DFT results

Within DFT-PBEsol, trigonal HgZnSSe (P3m1, no. 156) ((0001) biaxial strain, ε = +3%) (remark: without LO-TO splitting) is found to have a highest optical phonon frequency at Γ of 263 cm^-1.
Within DFT-r2SCAN, trigonal Ni9Ga2Ge (P-3m1, no. 164) is found to have a heat of formation of -0.27 eV per atom.
Within HSE03, rhombohedral In3Al2N4Sb (R3m, no. 160) is found to have a mean density of states in a window of roughly ±0.2 eV centred on EF of 0.098 states/eV per atom.
cubic Nb3CrC4 (Pm-3m, no. 221) ((001) biaxial strain, ε∥ = +2%, ε⊥ = 0) was studied in MS1, where its total magnetic moment per atom equals 0.29 Bohr magnetons per atom.
stannite CuZn2GaSe4 was studied in HISS+SOC, where its volume equals 22.3 Å^3/atom.
triclinic ScO2 (P-1, no. 2) was studied in DFT-r2SCAN (remark: without LO-TO splitting), where its highest optical phonon frequency at Γ equals 1063 cm^-1.
Within MS2, Ta3Ga (Pm-3n) is found to have a mean density of states in a window of roughly ±0.2 eV centred on EF of 1.339 states/eV per atom.
monoclinic Cs4Pt2S2TeSe (Cm, no. 8) (at 4 GPa) was studied in DD-PBE0, where its calculated min. direct gap equals 2.438 eV.
Within BEEF-vdW, tetragonal RhIn2 (P4/mmm, no. 123) is found to have a mean density of states in a window of roughly ±0.2 eV centred on EF of 0.541 states/eV per atom, a mean Fermi velocity ⟨vF⟩ of 6.465 10⁵ m/s, a Hill shear modulus of 37.70 GPa, an aggregate Young's modulus Y (VRH) of 98.31 GPa, a C11 of 148.3 GPa and a C12 of 28.91 GPa.
Pd7Ir (Fm-3m) was studied in DFT-r2SCAN, where its ρ_calc equals 13.17 g cm⁻³, its mean nearest-neighbor separation equals 2.754 angstrom, its unit cell dimension a equals 7.790 angstrom and its ⟨dNN⟩ (Ir site, 12-fold coordination) equals 2.754 angstrom.
Within DFT-PBEsol, hexagonal SrHOI (P6_3mc, no. 186) (at 1.5 GPa) (remark: without LO-TO splitting) is found to have a highest optical phonon frequency at Γ of 3558 cm^-1.
cubic CuAuSn (F-43m, no. 216) was studied in DFT-HSE06, where its heat of formation equals -0.03 eV per atom.
orthorhombic InGa3SbAs3 (Amm2, no. 38) was studied in DFT-r2SCAN (remark: without LO-TO splitting), where its highest optical phonon frequency at Γ equals 251 cm^-1.
monoclinic CsK3Au2Bi2 (Pm, no. 6) was studied in Hartree-Fock, where its volume equals 43.9 Å^3/atom.
Within HISS, rhombohedral KMg2Cd2P3 (R-3m, no. 166) is found to have a conduction-band effective mass of 0.34 m₀.
Within DFT (LDA), rhombohedral MgCd3S2Se2 (R3m, no. 160) ((0001) biaxial strain, ε = +1%) is found to have a volume of 20.5 Å^3/atom.